First-principles data

According to r²SCAN, manganese tin hydride (Mn$_3$SnH) (space group Pm-3m) has a largest site-resolved magnetic moment of 3.18 μB, a magnetic polarization J of 0.00 T, an absolute spin polarisation at the Fermi level of 0.0 % and a lowest energy among non-FM spin configurations, referenced to FM of -91 meV per magnetic atom.
At the r2SCAN+U level, MnFeIn2O6 (space group P1) shows a largest site-resolved magnetic moment of 3.91 μB, a magnetic polarization J of 0.10 T and a lowest energy among non-FM spin configurations, referenced to FM of -72 meV per magnetic atom.
At the r²SCAN level, LiMoP$_2$O$_7$ (space group C2) shows a largest site-resolved magnetic moment of 1.71 μB, a magnetic polarization J of 0.00 T and a lowest energy among non-FM spin configurations, referenced to FM of -3.3 meV per magnetic atom.
At the r²SCAN level, scandium iron cobalt phosphide (ScFeCo$_5$P$_4$) (space group Amm2) shows a largest site-resolved magnetic moment of 1.00 μB, a magnetic polarization J of 0.28 T, an absolute spin polarisation at the Fermi level of 4 % and a lowest energy among non-FM spin configurations, referenced to FM of 63 meV per magnetic atom.
At the r²SCAN level, U2W2C3 (space group C2/m) shows a largest site-resolved magnetic moment of 1.45 μB, a magnetic polarization J of 0.00 T, an absolute spin polarisation at the Fermi level of 0.0 % and a lowest energy among non-FM spin configurations, referenced to FM of -15 meV per magnetic atom.
At the r²SCAN level, barium manganese phosphide (BaMnP) (space group P4/nmm) shows a largest site-resolved magnetic moment of 3.66 μB, a magnetic polarization J of 0.00 T, an absolute spin polarisation at the Fermi level of 0.0 % and a lowest energy among non-FM spin configurations, referenced to FM of -301 meV per magnetic atom.
According to r²SCAN, manganese iron selenide (MnFeSe$_2$) (space group P-3m1) has a largest site-resolved magnetic moment of 4.27 μB.
At the r²SCAN level, CoCr2Se4 (space group Fd-3m) shows a largest site-resolved magnetic moment of 2.83 μB, a magnetic polarization J of 0.25 T and a lowest energy among non-FM spin configurations, referenced to FM of -38 meV per magnetic atom.